Calculated properties

| Crystal | Symmetry | Theory | Result |
|---|---|---|---|
| orthorhombic AuBa | Pnma, #62 | r2SCAN | reflectance dip wavelength 450 nm; reflectance at the dip minimum 25 % |
| monoclinic O6TlV2 | C2/m, #12 | r2SCAN | luminous transmittance of a 10 nm thick film 79 %; width of the hyperbolic region 0.25 eV; interband ε2 averaged over 800–2500 nm 3.0 |
| cubic MnRu2Ti | Fm-3m, #225 | r2SCAN | mean Ti Bader volume 9.0 Å^3; mean Mn Bader volume 10.6 Å^3; mean Ru Bader volume 18.2 Å^3 |
| monoclinic As2BiSeY4 | P2/m, #10 | r2SCAN+rVV10 | CIELAB lightness L* 63; redness (a*) 1; color parameter b* -2; colour coordinate C* (CIELAB) 2 |
| monoclinic Ga3I6K2Tl | C2/m, #12 | r2SCAN+rVV10 | gallium 4s band centre (filled states only, valence band top at zero) -3.44 eV; number of electrons in occupied 4p states per Ga atom 1.0; number of electrons in occupied 5p states per I atom 5.3; iodine 5p band centre (filled states only, valence band top at zero) -1.94 eV |
| tetragonal InIr2Nb2 | P4/mbm, #127 | r2SCAN | unscreened Drude ħω_p 3.91 eV; unscreened plasma energy (minimum over polarisation directions) 3.71 eV; lowest bulk plasmon energy 14.43 eV; percentage of solar radiation absorbed by an opaque slab 42 %; luminous transmittance of a 10 nm thick film 15 %; width of the hyperbolic region 0.00 eV |
| hexagonal In3NiPt2Sc3 | P-62m, #189 | r2SCAN | number of electrons in occupied 3d states per Sc atom 1.8; band center ε_3d − EF of occupied Sc states -2.19 eV; number of electrons in occupied 3d states per Ni atom 8.9; band center ε_3d − EF of occupied Ni states -1.66 eV; number of electrons in occupied 5d states per Pt atom 9.0; band center ε_5d − EF of occupied Pt states -3.51 eV |
| tetragonal AgAl2Sc2 | P4/mbm, #127 | r2SCAN | real part of the dielectric constant at a wavelength of 633 nm -0.94; imaginary part of the dielectric function at 633 nm 18 |
| orthorhombic K3O3Ru | Cmcm, #63 | r2SCAN | mh* along c 7.5 mₑ; hole eff. mass (b direction) 34 mₑ |
| monoclinic AlBrCl4Sn | C2/m, #12 | r2SCAN+rVV10 | ⟨q_Bader⟩(Al) 2.46 e; ⟨q_Bader⟩(Sn) 1.29 e; ⟨q_Bader⟩(Br) -0.53 e; ⟨q_Bader⟩(Cl) -0.80 e |
| HfMoC2 | R3m | r2SCAN | abs. cross section per particle volume (small sphere in water, 400–700 nm) 6.7 μm²/μm³; abs. cross section per particle volume (small sphere in water, 700–1350 nm) 1.1 μm²/μm³ |
| triclinic S3Sb16Se21 | P-1, #2 | HSE06 | calculated minimum vertical gap between the valence and conduction bands 1.53 eV |